Computed values

Crystal & Case & Functional & Remark & Result \\
\hline
Si (Fd-3m) with Al on 1.85% of the Si sites (9.2×10²⁰ cm⁻³) & periodic array of neutral dopants, at the undoped r2SCAN lattice, site symmetry -43m & DFT (r2SCAN) & not checked against measurements & average first-shell distance around aluminum 2.413 Å; distance of Al from the ideal lattice position 0.00 Å; ⟨dNN⟩ of the replaced atom in the pure host 2.357 Å \\
InGaZnO4 (R3m) with [Al_In] = 7.7×10²⁰ cm⁻³ (6.25% of all In sites) & crystal with Ga and Zn in separate layers, periodic array of neutral dopants, at the undoped r2SCAN lattice, site symmetry 3m & DFT (r2SCAN) & not checked against measurements & average first-shell distance around aluminum 1.988 Å; smallest interatomic separation between Al and its nearest neighbors (NN) 1.977 Å; maximum nearest-neighbour distance of Al 1.998 Å; distance of Al from the ideal lattice position 0.01 Å; ⟨dNN⟩ of the replaced atom in the pure host 2.188 Å \\
beta-Ga2O3 (C2/m) containing 1.6×10²¹ aluminum atoms per cubic centimeter in place of 4.17% of its gallium atoms & periodic array of neutral dopants, site beside 6 O, at the undoped r2SCAN lattice, site symmetry m & DFT (r2SCAN) & not checked against measurements; another form is close in energy, and other methods may prefer it & average first-shell distance around aluminum 1.935 Å; smallest interatomic separation between Al and its nearest neighbors (NN) 1.882 Å; maximum nearest-neighbour distance of Al 2.002 Å; distance of Al from the ideal lattice position 0.03 Å; ⟨dNN⟩ of the replaced atom in the pure host 1.998 Å; average linear lattice strain if the cell were allowed to relax -0.191 % \\